- Mg2HgCdSe4 (space group I-42m): r²SCAN+rVV10 highest phonon frequency 317 cm-1, highest longitudinal phonon frequency at gamma 317 cm-1, mean phonon frequency 153 cm-1, Debye temperature of the mean phonon frequency 293 K, widest phonon gap 69 cm-1, zero point energy 28.4 meV/atom
- Ca4Se3S (space group P4/mmm), at 300 K: r²SCAN+rVV10 median free path (heat carriers) 36 nm, median speed (heat carriers) 2.7 km/s, median lifetime (heat carriers) 14 ps
- ZnGeAsP (space group Cc): HSE06 hybrid DFT electronic permittivity 10.7, refractive index 3.27, birefringence 0.053, reflectance below the gap 0.283, electronic polarisability 15.4 Å³ per formula unit
- Ba2Zn2P2O (space group C2/m): r2SCAN meta-GGA energy above hull 15 meV/atom, cohesive energy 3.78 eV/atom, density 5.33 g/cm³
- InGaAs2 (space group I-42d): r2SCAN meta-GGA rms displacement along one axis (Ga, 0 K) 4.4 pm, rms displacement along one axis (Ga, 300 K) 9.8 pm, rms displacement along one axis (As, 0 K) 4.1 pm, rms displacement along one axis (As, 300 K) 9.3 pm, rms displacement along one axis (In, 0 K) 4.1 pm, rms displacement along one axis (In, 300 K) 10.5 pm
- MgBeSn2P4 (space group I-4): r2SCAN meta-GGA static dielectric constant 11.5
- Ag2GeTe3 (space group Cmc21): r²SCAN+rVV10 (remark: without LO-TO splitting) highest zone-center phonon 237 cm⁻¹
- La2MgPtO6 (space group P21/c), calculated at 300 K: r2SCAN meta-GGA lattice thermal conductivity (a) 5.5 W/(m K), lattice thermal conductivity (b) 4.3 W/(m K), lattice thermal conductivity (c) 5.5 W/(m K)